First-principles data

Formula; Space group; Theory; Volume [Å^3/atom]
CrPS; P2_13; DFT-PBE; 16.3
CdRaSiTe4; I222; HSE06+D3; 34.9
InPt2Sc2; C2/c; DFT (r2SCAN); 19.3
orthorhombic tungsten telluride; -; r²SCAN+rVV10; 26.3
Pt3Li2S4; Immm; r²SCAN+rVV10; 17.4
Cu8B24S13; P1; r²SCANh; 12.4
AlBe4Cu; P6_3mc; DFT (r2SCAN); 9.5
Cr2VO6H3; P2_12_12_1; r²SCAN+U+rVV10; 7.9
NbNi8; I4/mmm; DFT (r2SCAN); 11.2
VSr2O3Cl; P4/nmm; r²SCAN+U+rVV10; 15.6
AuLiCs2S2; Cccm; r²SCAN+rVV10; 29.4
MnFePd2; I4/mmm; DFT (r2SCAN); 14.4
Ni3K2Se4; Fddd; DFT-PBE; 24.3
Li4OBr2; I4/mmm; DFT-PBE; 15.4
Zn4BaSiAs2; P4/mmm; DFT (r2SCAN); 20.6
Fe4TiSc; F-43m; DFT (r2SCAN); 14.0